DFT results

Formula	Space group	System	Method	Work function [eV]
MoReSe4	Pmmn	sheet, 4 layers	r2SCAN+SOC	4.34
Pt₃RhRu₄	P4mm	(110) facet, t_film = 7.6 Å	PBEsol	5.34
Au₈Sb	-	(110) slab, ~13 Å thick	PBEsol	5.10
ZnAgYLa	F4̄3m	(110) facet, t_film = 7.7 Å	HSE06	3.12